First-principles data

gas-phase oxidative addition of CH3CH2I to Pt(CH3)2(CO) to form Pt(C2H5)(CH3)2I(CO)
functional: transition-state theory with Eckart tunneling on CCSD(T)//ωB97X-D3(BJ)
remark: the same calculation in ωB97M-V missed its lab check on rates; may be far slower at low pressure; backside and radical paths weren't searched; its basis overbinds saddles with such heavy atoms, so the barrier is probably too low
log10 k at 100 °C (high-pressure limit, k in cm³ molecule⁻¹ s⁻¹): -19.0
log10 k at 200 °C (high-pressure limit, k in cm³ molecule⁻¹ s⁻¹): -18.3
log10 k at 300 °C (high-pressure limit, k in cm³ molecule⁻¹ s⁻¹): -17.8
log10 k at 400 °C (high-pressure limit, k in cm³ molecule⁻¹ s⁻¹): -17.4

amorphous In-Zn oxide (In:Zn = 2:1), O atom (bonded to 1 In and 2 Zn; 3.69 Å from the defect) at an O vacancy (charge +2; the missing O was bonded to 3 In; nearest metals In at 2.3 Å, In at 2.7 Å, In at 2.8 Å, Zn at 2.9 Å and Zn at 3.0 Å)
functional: LAK on r2SCAN geometries
remark: such values missed their lab check; a learned potential made the glass; includes a lasting rearrangement of the glass
¹⁷O quadrupole coupling constant (C_Q): -2.30 MHz

N diffusion along the Σ13 (320)[001] symmetric tilt grain boundary in fcc Cu
functional: r2SCAN meta-GGA
remark: this method missed its lab check
segregation energy from the energetically most favorable site in bulk copper (negative if exothermic): -0.78 eV

diamond-cubic Ge (No. 227), S-vacancy complex, at the measured lattice, charge 0, atom: Ge with 1 S at 2.42 Å and 3 Ge at 2.45 to 2.48 Å, 2.4 Å from the defect
functional: r2SCAN meta-GGA
remark: the ground state's spin is unsure
Ge Bader charge q (ground state): 0.25 e
Ge Bader charge variation ΔQ with respect to the perfect lattice: 0.25 e

Al3Hf (No. 139), unsupported Ø 0.48 nm nanowire with [110] axial orientation, made, D0_22, 6-atom repeat unit (Al4Hf2)
functional: r2SCAN meta-GGA
proportion of bulk bonds up to 3.33 Å long missing from the unrelaxed as-cut structure: 56 %
fraction of undercoordinated atoms in the ideal bulk-cut structure: 100 %

H added to a Ga vacancy near the interface of amorphous HfO2 on amorphous InGaZnO4, z = 1.0 Å into amorphous InGaZnO4, with z = 0 at interface 1
functional: HISS
remark: one site in one model; includes a wider rearrangement of the stack; an unsure charge correction; a broken-symmetry spin state; not checked against measurements
passivation energy with respect to molecular H2 for E_F at midgap of amorphous InGaZnO4 (exothermic < 0): -2.74 eV

a-InGaZnO (In:Ga:Zn = 1:1:4), O atom (bonded to 1 Ga and 2 Zn; 3.01 Å from the defect) at an O vacancy holding one H (charge +1; as H on metal; the missing O was bonded to 1 In and 2 Zn; nearest metals Zn at 1.7 Å, Zn at 1.7 Å, Zn at 2.8 Å, In at 3.0 Å and In at 3.3 Å)
functional: HSE06 on r2SCAN geometries
remark: such values missed their lab check; a learned potential made the glass; includes a lasting rearrangement of the glass
¹⁷O quadrupole coupling constant (C_Q): 4.89 MHz

monoclinic ZrO2 (No. 14), Co interstitial migration, path: the lowest for long-range travel along one line, charge +2
functional: r2SCAN meta-GGA
remark: a change of spin could lower the barrier; a rival form or path lies close; not checked against measurements
migration volume (positive if pressure raises the barrier): 5.6 Å³

ordered In0.5Al0.5P (No. 115), La at the In position, using elemental reference phases for the atomic chemical potentials
functional: rev-vdW-DF2 with HSE06 band edges
remark: not checked against measurements
defect formation enthalpy with the Fermi energy at midgap: -0.47 eV
favored charge state for the Fermi level at the gap center: 0.00 e

CH3CH(ads) → CH3(ads) + CH(ads) on Ni2Al3(10-11) with Al termination
functional: harmonic transition-state theory on r2SCAN+rVV10//rev-vdW-DF2
remark: the same calculation in rev-vdW-DF2 missed its lab check on barriers
base-10 logarithm of the forward reaction rate constant in s⁻¹ at 200 °C: -1.2
base-10 logarithm of the forward reaction rate constant in s⁻¹ at 300 °C: 1.5
base-10 logarithm of the forward reaction rate constant in s⁻¹ at 400 °C: 3.3
300 °C reverse rate constant per site at unit coverages, log10(k/s⁻¹): -11.2

a-InGaZnO (In:Ga:Zn = 1:3:2), Zn atom (bonded to 4 O; 2.67 Å from the defect) at interstitial H (charge +1; as a hydroxyl; nearest metals Ga at 2.3 Å, Zn at 2.4 Å, Zn at 2.5 Å, Zn at 2.7 Å and Ga at 2.9 Å)
functional: r2SCAN meta-GGA
remark: not checked against measurements; a learned potential made the glass; includes a lasting rearrangement of the glass; without the cell's charged background, about 0.2 eV higher per unit of positive charge; with the core hole its sign may differ
ΔE_B(Zn 1s, initial state) with respect to the pristine-film Zn average: 0.43 eV
initial-state contribution to the Zn 1s binding energy shift, referenced to the same atom with no defect present: 0.18 eV

monoclinic Ga2O3, complex of an O-site vacancy and Be at the Ga position, with the Ga site 4-coordinated by O (⟨d⟩ = 1.84 Å) and the O site 3-coordinated by Ga (⟨d⟩ = 1.91 Å), net spin moment 1 μ_B at q = 0, 0 μ_B at q = -1, q = -1 metastable
functional: r2SCAN meta-GGA
remark: one charge is never the lowest (negative U)
mass-weighted displacement ΔQ between charge states 0 and -1: 5.54 amu^½ Å
maximum ionic displacement between the 0 and -1 charge states: 0.44 angstrom

non-crystalline In-Ga oxide of metal composition In:Ga = 1:5, Ga atom (neighbours O at 1.84, 1.84 and 1.84 Å; H at 1.62 Å; nearest metal In at 2.98 Å; 1.59 Å from the defect) at an O vacancy holding one H (charge +1; as H on metal; the missing O was bonded to 1 In and 2 Ga; nearest metals Ga at 1.6 Å, In at 2.3 Å, Ga at 2.7 Å, Ga at 2.9 Å and Ga at 3.2 Å)
functional: LAK ΔSCF on r2SCAN geometries
remark: not checked against measurements; a learned potential made the glass; includes a lasting rearrangement of the glass; without the cell's charged background, about 0.2 eV higher per unit of positive charge
Ga 2p core-level binding energy shift relative to the Ga average in the defect-free film: 0.34 eV

Pt2Si (No. 139), unsupported Ø 0.46 nm nanowire with [110] axial orientation, made, wire stoichiometry Pt4Si2, 6 atoms in the 1D unit cell
functional: PBEsol on rescaled r2SCAN geometries
remark: not checked against measurements; partly reconstructed from the ideal cut
per-atom excess energy E_exc vs. bulk (0 K): 1.492 eV per atom
excess energy normalized by the nominal surface area at 0 K: 1.79 J m⁻²

one Ca atom on free-standing monolayer 1H-NbS2 with one S vacancy in the upper face, where it lands from above
functional: rev-vdW-DF2
Q_B(Ca): 1.46 e
Hirshfeld moment on Ca: 0.00 μ_B
net spin moment: 0.0 μ_B
minimum Ca–S distance: 2.58 angstrom

non-crystalline In-Ga oxide of metal composition In:Ga = 1:2, Ga atom (bonded to 4 O; 3.50 Å from the defect) (the lower in coupling of 2 such) at an O vacancy holding two H (charge +2; as one H on metal and a hydroxyl; the missing O was bonded to 2 In and 1 Ga; nearest metals Ga at 1.9 Å, In at 2.7 Å, Ga at 3.0 Å, Ga at 3.2 Å and In at 3.4 Å)
functional: HSE06 on r2SCAN geometries
remark: such values missed their lab check; a learned potential made the glass
⁷¹Ga QCC (C_Q): 18.0 MHz